Computed values

With r²SCAN, we obtain for the H_As defect in zinc-blende BAs (charge state 0, optimized geometry with off-center H) a displacement of H from the lattice site of 1.00 Å.

With r²SCAN, we obtain for the H_C defect in C (Fd-3m) (neutral defect with 1 unpaired electron, hydrogen relaxed off-center) a displacement of H from the lattice site of 0.58 Å.